First-principles data

LDA run on (101̄0) Ba₂YS₃ surface [P3̄m1], 14.4 Å slab (remark: doubtful: it includes the strain energy of another functional's geometry) finished: surface energy γ = 0.94 J/m2
SOGGA run on CoCuSn4 [R-3m], (11-20) surface, 6.6 Å film (remark: doubtful: it includes the strain energy of another functional's geometry) finished: surface energy γ = 0.92 J/m2
PBEsol run on (010) Pt₅NiGe₃ surface [Amm2], 5.8 Å slab finished: surface energy γ = 1.45 J/m2
PBEsol run on (010) SrAg₂InGa surface [Imm2], 6.7 Å slab finished: surface energy γ = 0.87 J/m2